Calculated properties

an O vacancy in amorphous Ga-Zn oxide (Ga:Zn = 1:5) (150-atom sample no. 5) was studied in r2SCAN + transition-state theory (remark: a learned potential made the glass; not checked against measurements), where its log10 D (cm²/s) at 100 °C, E_F at the CBM, with trapping in charge state 0 equals -20.6, its log10 D (cm²/s) at 200 °C, E_F at the CBM, with trapping in charge state 0 equals -16.6, its log10 D (cm²/s) at 300 °C, E_F at the CBM, with trapping in charge state 0 equals -13.9 and its log10 D (cm²/s) at 400 °C, E_F at the CBM, with trapping in charge state 0 equals -12.1.
oxygen vacancy in amorphous In–Ga–O (In:Ga = 1:5) (180-atom sample no. 5) was studied in DD-PBE0 + transition-state theory with r2SCAN prefactors (remark: a learned potential made the glass; not checked against measurements), where its base-10 logarithm of the defect diffusivity in cm²/s at 100 °C in the +2 charge state equals -21.9, its base-10 logarithm of the defect diffusivity in cm²/s at 200 °C in the +2 charge state equals -17.4, its base-10 logarithm of the defect diffusivity in cm²/s at 300 °C in the +2 charge state equals -14.5 and its base-10 logarithm of the defect diffusivity in cm²/s at 400 °C in the +2 charge state equals -12.6.
an O vacancy in amorphous InGaZnO4 of low density (5.53 g/cm³) (168-atom sample no. 4) was studied in HSE06 + transition-state theory with r2SCAN prefactors (remark: a learned potential made the glass; not checked against measurements; corrected for the glass's own relaxation), where its base-10 logarithm of the defect diffusivity in cm²/s at 100 °C in the +2 charge state equals -18.4, its base-10 logarithm of the defect diffusivity in cm²/s at 200 °C in the +2 charge state equals -14.7, its base-10 logarithm of the defect diffusivity in cm²/s at 300 °C in the +2 charge state equals -12.2 and its base-10 logarithm of the defect diffusivity in cm²/s at 400 °C in the +2 charge state equals -10.5.
oxygen vacancy in amorphous Ga–Zn–O (Ga:Zn = 5:1) (174-atom sample no. 1) was studied in HISS + transition-state theory with r2SCAN prefactors (remark: a learned potential made the glass; not checked against measurements; corrected for the glass's own relaxation; a lower path may be missing), where its log10 D (cm²/s) at 100 °C, E_F at the CBM, with trapping in charge state 0 equals -44.0, its log10 D (cm²/s) at 200 °C, E_F at the CBM, with trapping in charge state 0 equals -35.1, its log10 D (cm²/s) at 300 °C, E_F at the CBM, with trapping in charge state 0 equals -29.2 and its log10 D (cm²/s) at 400 °C, E_F at the CBM, with trapping in charge state 0 equals -25.1.
V_O in amorphous In-Ga-Zn-O (In:Ga:Zn = 1:3:6 at. ratio) (154-atom sample no. 7) was studied in DD-PBE0 + transition-state theory with r2SCAN prefactors (remark: a learned potential made the glass; not checked against measurements), where its base-10 logarithm of the defect diffusivity in cm²/s at 100 °C in the +2 charge state equals -27.7, its base-10 logarithm of the defect diffusivity in cm²/s at 200 °C in the +2 charge state equals -22.4, its base-10 logarithm of the defect diffusivity in cm²/s at 300 °C in the +2 charge state equals -18.9 and its base-10 logarithm of the defect diffusivity in cm²/s at 400 °C in the +2 charge state equals -16.4.
Within HISS + transition-state theory with r2SCAN prefactors, interstitial H in amorphous In-Ga-Zn oxide (In:Ga:Zn = 1:3:2) (168-atom sample no. 6) (remark: a learned potential made the glass; the activation energy is too high, to judge by measurements) is found to have a log10 D (cm²/s) at 100 °C, E_F at the CBM, with trapping in charge state -1 of -17.6, a log10 D (cm²/s) at 200 °C, E_F at the CBM, with trapping in charge state -1 of -14.1, a log10 D (cm²/s) at 300 °C, E_F at the CBM, with trapping in charge state -1 of -11.8 and a log10 D (cm²/s) at 400 °C, E_F at the CBM, with trapping in charge state -1 of -10.3.
hydrogen interstitial in a-Ga₂O₃ (180-atom sample no. 7) was studied in HSE06 + transition-state theory with r2SCAN prefactors (remark: a learned potential made the glass; the activation energy is too high, to judge by measurements), where its base-10 logarithm of the defect diffusivity in cm²/s at 100 °C in the +1 charge state equals -17.7, its base-10 logarithm of the defect diffusivity in cm²/s at 200 °C in the +1 charge state equals -14.4, its base-10 logarithm of the defect diffusivity in cm²/s at 300 °C in the +1 charge state equals -12.2 and its base-10 logarithm of the defect diffusivity in cm²/s at 400 °C in the +1 charge state equals -10.7.
Within HSE06 + transition-state theory with r2SCAN prefactors, V_O in amorphous In-Ga-Zn-O (In:Ga:Zn = 5:1:3 at. ratio) (mean over samples) (remark: a learned potential made the glass; not checked against measurements) is found to have a base-10 logarithm of the defect diffusivity in cm²/s at 100 °C in the +2 charge state of -20.2, a base-10 logarithm of the defect diffusivity in cm²/s at 200 °C in the +2 charge state of -16.2, a base-10 logarithm of the defect diffusivity in cm²/s at 300 °C in the +2 charge state of -13.6 and a base-10 logarithm of the defect diffusivity in cm²/s at 400 °C in the +2 charge state of -11.8.
interstitial H in amorphous In-Zn oxide (In:Zn = 1:1) (162-atom sample no. 5) was studied in r2SCAN + transition-state theory (remark: a learned potential made the glass; the activation energy is too high, to judge by measurements), where its base-10 logarithm of the defect diffusivity in cm²/s at 100 °C in the +1 charge state equals -18.5, its base-10 logarithm of the defect diffusivity in cm²/s at 200 °C in the +1 charge state equals -14.8, its base-10 logarithm of the defect diffusivity in cm²/s at 300 °C in the +1 charge state equals -12.4 and its base-10 logarithm of the defect diffusivity in cm²/s at 400 °C in the +1 charge state equals -10.7.
oxygen vacancy in amorphous In–Zn–O (In:Zn = 2:1) (168-atom sample no. 1) was studied in r2SCAN + transition-state theory (remark: a learned potential made the glass; not checked against measurements), where its base-10 logarithm of the defect diffusivity in cm²/s at 100 °C in the +2 charge state equals -11.4, its base-10 logarithm of the defect diffusivity in cm²/s at 200 °C in the +2 charge state equals -9.1, its base-10 logarithm of the defect diffusivity in cm²/s at 300 °C in the +2 charge state equals -7.6 and its base-10 logarithm of the defect diffusivity in cm²/s at 400 °C in the +2 charge state equals -6.6.
V_O in amorphous In-Ga-Zn-O (In:Ga:Zn = 3:1:1 at. ratio) (168-atom sample no. 3) was studied in HSE06 + transition-state theory with r2SCAN prefactors (remark: a learned potential made the glass; not checked against measurements; the highest saddle's energy is only estimated), where its log10 D (cm²/s) at 100 °C, E_F at the CBM, with trapping in charge state 0 equals -19.7, its log10 D (cm²/s) at 200 °C, E_F at the CBM, with trapping in charge state 0 equals -15.7, its log10 D (cm²/s) at 300 °C, E_F at the CBM, with trapping in charge state 0 equals -13.1 and its log10 D (cm²/s) at 400 °C, E_F at the CBM, with trapping in charge state 0 equals -11.4.
oxygen vacancy in amorphous In–Ga–O (In:Ga = 1:2) (180-atom sample no. 1) was studied in HSE06 (relaxed in HSE06) + transition-state theory with r2SCAN prefactors (remark: a learned potential made the glass; not checked against measurements; a lower path may be missing), where its log10 D (cm²/s) at 100 °C, E_F at the CBM, with trapping in charge state 0 equals -17.9, its log10 D (cm²/s) at 200 °C, E_F at the CBM, with trapping in charge state 0 equals -14.1, its log10 D (cm²/s) at 300 °C, E_F at the CBM, with trapping in charge state 0 equals -11.7 and its log10 D (cm²/s) at 400 °C, E_F at the CBM, with trapping in charge state 0 equals -10.0.
Within r2SCAN + transition-state theory, H interstitial in 3:2:1 (In:Ga:Zn) amorphous In-Ga-Zn oxide (174-atom sample no. 4) (remark: a learned potential made the glass; the activation energy is too high, to judge by measurements) is found to have a base-10 logarithm of the defect diffusivity in cm²/s at 100 °C in the +1 charge state of -17.0, a base-10 logarithm of the defect diffusivity in cm²/s at 200 °C in the +1 charge state of -13.9, a base-10 logarithm of the defect diffusivity in cm²/s at 300 °C in the +1 charge state of -11.9 and a base-10 logarithm of the defect diffusivity in cm²/s at 400 °C in the +1 charge state of -10.5.
interstitial H in amorphous Ga-Zn oxide (Ga:Zn = 2:1) (168-atom sample no. 4) was studied in DD-PBE0 + transition-state theory with r2SCAN prefactors (remark: a learned potential made the glass; the activation energy is too high, to judge by measurements), where its base-10 logarithm of the defect diffusivity in cm²/s at 100 °C in the +1 charge state equals -19.9, its base-10 logarithm of the defect diffusivity in cm²/s at 200 °C in the +1 charge state equals -15.8, its base-10 logarithm of the defect diffusivity in cm²/s at 300 °C in the +1 charge state equals -13.2 and its base-10 logarithm of the defect diffusivity in cm²/s at 400 °C in the +1 charge state equals -11.3.
Within DD-PBE0 + transition-state theory with r2SCAN prefactors, oxygen vacancy in amorphous Ga–Zn–O (Ga:Zn = 1:1) (162-atom sample no. 4) (remark: a learned potential made the glass; not checked against measurements; corrected for the glass's own relaxation) is found to have a log10 D (cm²/s) at 100 °C, E_F at the CBM, with trapping in charge state 0 of -44.1, a log10 D (cm²/s) at 200 °C, E_F at the CBM, with trapping in charge state 0 of -34.8, a log10 D (cm²/s) at 300 °C, E_F at the CBM, with trapping in charge state 0 of -28.7 and a log10 D (cm²/s) at 400 °C, E_F at the CBM, with trapping in charge state 0 of -24.5.
Within HISS + transition-state theory with r2SCAN prefactors, interstitial H in amorphous In-Zn oxide (In:Zn = 5:1) (174-atom sample no. 1) (remark: a learned potential made the glass; the activation energy is too high, to judge by measurements) is found to have a base-10 logarithm of the defect diffusivity in cm²/s at 100 °C in the +1 charge state of -18.2, a base-10 logarithm of the defect diffusivity in cm²/s at 200 °C in the +1 charge state of -14.6, a base-10 logarithm of the defect diffusivity in cm²/s at 300 °C in the +1 charge state of -12.3 and a base-10 logarithm of the defect diffusivity in cm²/s at 400 °C in the +1 charge state of -10.7.